Computed values

ordered KI0.75Cl0.25 (No. 221) by PBEsol => formation energy per atom -1.68 eV/atom
OsC2 (No. 59) by PBEsol => formation energy per atom 0.98 eV/atom
BaScGeH (P-6m2) by PBEsol => formation energy per atom -0.60 eV/atom
K2MgCl4 (No. 139) by optB88-vdW => formation energy per atom -2.43 eV/atom
Li2CuPb (No. 216) by PET-OMat-S (machine-learned potential) => formation energy per atom -0.21 eV/atom
La2Bi (I4/mmm) by r2SCAN+rVV10 (remark: doubtful: it includes the strain energy of another functional's geometry) => formation energy per atom -0.91 eV/atom
Cu3AsS4 (I-42m) by optB88-vdW (remark: doubtful: it includes the strain energy of another functional's geometry) => formation energy per atom -0.31 eV/atom [measured: Cu3AsS4 (enargite, Pmn21): formation enthalpy -179 kJ/mol, or -0.2319 eV/atom (298.15 K)]
Nb2CAs MAX phase by r²SCAN => formation energy per atom -0.79 eV/atom
CuAg3Br4 (No. 221) by PBEsol => formation energy per atom -0.30 eV/atom
B2 LuAu (Pm-3m) by PBE => formation energy per atom -0.87 eV/atom
InAlO3 (No. 160) by PBEsol => formation energy per atom -2.35 eV/atom
anatase TiO2 (No. 141) by r²SCAN => formation energy per atom -3.37 eV/atom [measured: formation enthalpy -939.7 kJ/mol (anatase, 298 K)]